Calculated properties

At the level of a mean-field microkinetic model on rev-vdW-DF2 (worse than guessing on published processes), thermal ALD of Cu on Cu(111) from Cu(hfac)(cod), then O3, then H2 (doses: 10 Pa for 2 s then 100 Pa for 10 s then 100 Pa for 10 s, with 5 s purges, cod: 1,5-cyclooctadiene, hfac: hexafluoroacetylacetonate) (remark: this model missed its lab check; the precursor already loosens a ligand as it lands; the model has no sink for the precursor's carbon, so any that stays limits growth; saturation is unsure, as dense layers rebuild the surface; no growth of Cu, with solid C favoured; that may be false, as this functional puts deposition too far uphill) shows a net Cu growth per cycle (100 °C) of 0.00 atoms/nm².